DFT results

Calculations on orthorhombic Ni₂InBi in Pmn2₁, no. 31 with PBE yield a longest distance from In to its first shell of neighbours of 2.825 Å.